First-principles data

With r²SCAN+SOC, we obtain for cubic MgIrAgIn in F-43m, cubic a DOS within ~0.4 eV of EF of 0.393 states/eV per atom.
With AM05, we obtain for the (010) facet of monoclinic Ti2Mo3Si4 in P21/c, monoclinic (13.2 Å film) a workfunction of 3.75 eV.
With r²SCAN, we obtain for the (11-20) facet of hexagonal ZrPdAg in P63/mmc, hexagonal (9.4 Å film) a surface energy per unit area of 1.47 J/m2.
Calculations on monoclinic Ge2Sb3O10 in C2/m, monoclinic with r²SCAN (remark: doubtful: the average over energy may be far from the value at the Fermi level itself, and can even change the other way) yield a DOS within ~0.4 eV of EF of 0.188 states/eV per atom.
Calculations on the (010) facet of monoclinic PtPdTe2Se2 in Pc, monoclinic (13.0 Å film) with HSE (remark: doubtful: it includes the strain energy of another functional's geometry) yield a surface energy per unit area of 0.14 J/m2.
With r²SCAN, we obtain for Ta5WTiC7 in R3m a unit-cell edge length a of 3.135 Å and a lattice parameter c of 53.64 Å.
Calculations on the (010) facet of monoclinic TiV4Cr in C2/m, monoclinic (6.2 Å film) with GGA-PBEsol yield a calculated bandgap of 0.00 eV.
With PET-OMat-S (machine-learned potential), we obtain for orthorhombic CoNi5PdSb in I212121, orthorhombic an isotropic aggregate VS of 2.443 km/s and a Debye temperature ΘD from the average sound velocity of 351.9 K.
With HSEsol, we obtain for Sn(i)^{0} in orthorhombic Sr3Zn2Sn2 in Immm, orthorhombic (35-atom cell) a DOS within ~0.4 eV of EF of 0.349 states/eV per atom.
With DSH, we obtain for orthorhombic BaScAuTe3 in Cmcm, orthorhombic a calculated largest spacing between adjacent energy levels near the Fermi level of 1.234 eV and a calculated highest occupied to lowest unoccupied eigenvalue gap of 1.234 eV.
With r²SCAN, we obtain for Pd substituting for Ni in Rh3NiZn4 in P4/mmm (1 in 4) (remark: doubtful) a DOS within ~0.4 eV of EF of 0.522 states/eV per atom.
With LDA, we obtain for Ag(Au)^{0} in trigonal NiAuAgIn2 in P3m1, trigonal (30-atom cell) a DOS within ~0.4 eV of EF of 0.488 states/eV per atom.
Calculations on an ultrathin sheet of monoclinic In2Ga4Te3S3 in Cm, monoclinic (1 layer) with r²SCAN+D3(BJ) yield a cleavage energy of 0.28 J/m2.
Calculations on an ultrathin sheet of monoclinic ordered Hf0.5Ti0.5PtSe4 in C2, monoclinic (1 layer) with PET-OMAD-S+D3(BJ) (machine-learned potential) yield a cleavage energy of 0.73 J/m2.
Calculations on P(Se) in stannite Ag2CdSnSe4 (1 in 20) with HSE (remark: doubtful) yield a calculated largest spacing between adjacent energy levels near the Fermi level of 0.644 eV and a calculated highest occupied to lowest unoccupied eigenvalue gap of 0.644 eV.
Calculations on Va(Mo)^{0} in tetragonal HfZrMoRh in P4mm, tetragonal (32-atom cell) with r²SCAN yield an average displacement of first-nearest-neighbor atoms away from the defect site of -0.046 Å and a largest displacement magnitude among host-lattice atoms of 0.053 Å.